First-principles data

At the PBE+D3(BJ) level, the vanadium platinum selenide VPtSe4 (#12) (-2.4% biaxial (100) strain at constant perpendicular cell length) shows a ⟨d_NN⟩ of 2.487 Å, a shortest V nearest-neighbour distance of 2.481 Å and a largest V–ligand distance in the first coordination shell of 2.487 Å.

At the PBE level, CoSi2 (Fm-3m) (on the lattice of RuSi2) shows a ⟨d_NN⟩ of 2.459 Å and a ⟨d⟩ from the Co site to its 8 NNs of 2.459 Å.

At the r2SCAN level, a 2D sheet of SnBiSbS4 shows a ⟨d_NN⟩ of 2.775 Å, a geometric thickness (center to center of the outermost atoms) of 9.944 Å, a unit-cell parameter a of 3.998 Å and a ⟨d⟩ from the Bi site to its 6 NNs of 2.857 Å.

According to r²SCAN+D3(BJ), the molybdenum vanadium selenide Mo3VSe8 (#25) (+4.5% shear deformation between [001] and [010]) has a ⟨d_NN⟩ of 2.504 Å, a shortest Se nearest-neighbour distance of 2.468 Å and a largest Se–ligand distance in the first coordination shell of 2.531 Å.

At the PBEsol level, ZnSiN2 (R3m) (-2.25% uniaxial strain along [11-20], other dimensions held) shows a ⟨d_NN⟩ of 1.767 Å, a shortest N nearest-neighbour distance of 1.648 Å and a largest N–ligand distance in the first coordination shell of 2.074 Å.

According to PBE, the tungsten molybdenum nitride W4MoN5 (#8) (uniaxially strained by +2% along [100], zero transverse strain) has a ⟨d_NN⟩ of 2.186 Å, a shortest W nearest-neighbour distance of 2.152 Å and a largest W–ligand distance in the first coordination shell of 2.259 Å.

According to r2SCAN, HfZrO4 (C2/m) (on the lattice of HfTiO4) has a ⟨d_NN⟩ of 1.943 Å and a ⟨d⟩ from the Zr site to its 6 NNs of 2.057 Å.

According to PBEsol, Sc2O3 (R-3c) (-3% uniaxial strain along [1-100], other dimensions held) has a ⟨d_NN⟩ of 2.027 Å, a shortest Sc nearest-neighbour distance of 2.027 Å and a largest Sc–ligand distance in the first coordination shell of 2.173 Å.